Computed values

WFeCoSi (F-43m)
functional: BEEF-vdW
lowest Γ-point phonon frequency excluding acoustic modes (imaginary reported as negative): 194.0 cm-1

Cs₂SCl₄Br₂ (I4/mmm)
functional: GGA-PBEsol
θD^el: 143.1 K

In₂Sc₂AlN₅ (R3m)
functional: r²SCAN
electron effective mass m*: 0.47 m₀

Cd₅STe₄ (R3m), +1.6% [1-100] uniaxial strain, lateral dimensions fixed
functional: MN12-SX
theoretical bandgap energy: 1.00 eV

TiAuZn (P-3m1), same cell size and shape as TiRhZn
functional: HSE
density of states within about 0.2 eV of the Fermi energy: 0.392 states/eV per atom

CdBe3Se3Te (R3m)
functional: mTASK
hole effective mass (harmonic mean over directions): 0.423 m₀

TiAuIn₂ (P4/mmm)
functional: MACE-MPA-0 (machine-learned potential)
formation enthalpy: -0.22 eV/atom

Ag₂Pd₃Zn (P4/mmm)
functional: LDA (VWN)
density of states within about 0.2 eV of the Fermi energy: 0.310 states/eV per atom